Computed values

CsScSeTe (Pmm2); HSEsol; calculated smallest direct gap: 2.358 eV
tetragonal TaNbV₂O₁₀ (No. 75), applied [100]–[001] shear of +1.12%; DFT (PBEsol); calculated smallest direct gap: 1.755 eV